Simulation summary

r2SCAN meta-GGA predicts that the (101) face of Th3In2C (thorium indium carbide) in Cmmm has a work function of 3.32 eV.
r2SCAN meta-GGA predicts that a (21-31)-oriented intermetallic CaZn5 surface in P6/mmm has a work function of 3.94 eV.
r2SCAN+rVV10 predicts that the (10-1) face of InSn2S4 (indium tin sulfide) in C2/m has a work function of 5.27 eV.
r2SCAN meta-GGA gives a (111)-oriented CuHfSiAs surface in P4/nmm a work function of 4.37 eV.
r2SCAN meta-GGA predicts that the (116) face of RuO2 (ruthenium oxide) in I4_1/amd has a work function of 5.81 eV. Measurements on RuO2 (tetragonal, P42/mnm) find a work function of 5.2 eV.
r2SCAN meta-GGA predicts that a (110)-oriented intermetallic Sr2PtZn3 surface in Fmmm has a work function of 3.06 eV.
r2SCAN meta-GGA predicts that the (102) surface of Y2B4C in Immm has a work function of 3.07 eV.
r2SCAN meta-GGA gives a (11-20)-oriented intermetallic Sc2Pd3Ga surface in P-3m1 a work function of 3.82 eV.
DFT (PBEsol) gives a (011)-oriented intermetallic Sr2Cu2In surface in Immm a work function of 2.36 eV.
r2SCAN meta-GGA gives the (111) surface of Al11Se16 in P-4m2 a work function of 4.39 eV.
r2SCAN meta-GGA gives a (001)-oriented intermetallic TaNb2Mo2 surface in Cmcm a work function of 4.64 eV.
r2SCAN meta-GGA gives a (01-15)-oriented intermetallic Dy2Hg3 surface in R-3m a work function of 3.74 eV.